Simulation summary

According to GGA-PBEsol, monoclinic (P21/c) Hf0.25Zr0.75O2 with Ba on 3.12% of the cation sites and compensating vacancies on 1.56% of the O sites (stress-free, one quasi-random Zr24Hf7BaO63 cell) (remark: not checked against measurements) has a smallest of the three pseudocubic lattice parameters of 5.120 Å, an intermediate-length cell edge in the pseudocubic setting of 5.231 Å and a largest of the three pseudocubic cell lengths of 5.294 Å.
According to HSE, the Ga_Si-Crᵢ associate in Si-I (charge 0, spin 5/2, about C3v symmetry, nucleus: Cr with 9 Si at 2.50 to 2.76 Å and 1 Ga at 2.51 Å, part of the defect and with the most spin) (remark: transition-metal guests' couplings missed their lab check; the orbital term is left out, and may be large) has a ⁵³Cr principal hyperfine coupling constant (smallest in magnitude) of 17.2 MHz, a second-strongest principal component of the chromium-53 hyperfine interaction of 17.7 MHz, a ⁵³Cr hyperfine tensor eigenvalue with the largest absolute value of 17.7 MHz and a core contribution to the hyperfine constant A_iso(⁵³Cr) of 42.6 MHz.
At the r2SCAN ΔSCF on HSE06 geometries level, a Ga atom (bonded to 4 O at 1.79 to 1.88 Å; 3.1 Å from the defect's centre; 0.3 Å into the amorphous InGaZnO4 from the interface) at an O vacancy with added H (charge +3; 2.1 Å into the amorphous InGaZnO4 from the interface) in a stack of a-Al₂O₃/a-InGaZnO₄ stack (remark: atoms' shifts narrowly missed their lab check; one small model of the interface; includes a wider rearrangement of the stack; an unsure alignment; atoms move off their sites; the passivant doesn't stay bonded at the defect) shows an EB(Ga 2p, with defect) − EB(Ga 2p, same atom without defect) of 0.61 eV.
According to transition-state theory on rev-vdW-DF2//r2SCAN+rVV10, the reaction H2O → OH* + H* (dissociative adsorption) on bare Re(0001) facet (cell cross-section 1.05 nm² parallel to the surface) (remark: r2SCAN+rVV10 missed its lab check on barriers) has a log10[k(300 °C)/s⁻¹], starting from the adsorbed state of 7.4 and a log10[k(400 °C)/s⁻¹], starting from the adsorbed state of 8.2.
According to DD-r2SCAN, the F_C-Si_C associate in 4H-SiC (energetically preferred configuration in each charge state) (remark: not checked against measurements) has a trap level Et − Ev (0/+) of 2.96 eV, a pressure coefficient of the (+1/0) charge transition level with respect to the valence band edge of 13 meV/GPa and a d[EC − ε(+1/0)]/dP of -10 meV/GPa.
According to RPBE//rev-vdW-DF2, the reaction Rh(acac)(cod)* → Rh(acac)* + cod* on Rh(211) precovered with 5.6 CH3 per nm² (1.78 nm² cell, acac: acetylacetonate, cod: 1,5-cyclooctadiene) (remark: the layer rearranges into a higher form than its reference, and a lower one may exist; a lower path may have been missed; DFT didn't follow the whole path; the reactant is unbound in this method, so this means little) has an activation barrier relative to the adsorbed reactant of 2.83 eV.
According to r2SCAN+rVV10, an antiparallel bilayer of GaSe-type GaTe with its upper layer shifted 7/12 of the cell's long diagonal from AbbA AccA stacking (sites lettered from the bottom, anions in capitals, AbbA BaaB is at 1/3) (remark: not checked against measurements) has a ΔE relative to AbbA BaaB stacking of 11.55 meV per unit cell and a distance from the top atomic plane of the lower layer to the bottom atomic plane of the upper layer of 3.622 Å.
At the G0W0@r2SCAN + r2SCAN relaxation energies level, W on Al's site in rhombohedral LaAlO3 [R-3c] (remark: spin-orbit coupling matters here, and is left out; less sure for a partly filled d or f shell; r2SCAN misplaces the host's 4f levels; the host's gap may be too narrow; not converged with the cell's size; not checked against measurements) shows a trap level Et − Ev (2+/3+) of 3.10 eV.
At the r2SCAN with semicore states level, a Zn atom (bonded to 4 O at 1.87 to 2.03 Å) in amorphous oxide of Ga and Zn in the atomic ratio 1:2 (pristine structure from quench run 3) (remark: such values missed their lab check; a learned potential made the glass; the sign means little, as η is near 1) shows a ⁶⁷Zn quadrupole coupling constant (C_Q) of -16.5 MHz.
According to r²SCAN, nitrogen solute at the Σ9 (114)[1-10] coincidence-site-lattice symmetric tilt boundary in bcc tungsten (most favorable interstitial site, 1 solute per 0.85 nm² of boundary) (remark: this method missed its lab check) has a segregation energy from interstitial solution in bulk tungsten (negative when the solute is bound) of -2.61 eV.
According to r2SCAN on HSE06 geometries, the Tiᵢ defect in diamond-cubic Ge (at the measured lattice, charge +1, spin 3/2, about Td symmetry, nucleus: Ge with 4 Ge at 2.43 to 2.45 Å, 5.0 Å from the atom with the most spin, mean of 4 alike) has a N↑ − N↓ in the atom's Voronoi cell of 0.006 electrons.
According to rev-vdW-DF2, atomic C on the TiN(100) surface (1.4 C atoms/nm², most stable site) (remark: run without spin, though it may be magnetic) has a perpendicular height of carbon measured from the outermost atoms of the clean surface of 1.13 Å, a shortest C–N distance of 1.31 Å and a Bader charge on C of -0.05 e.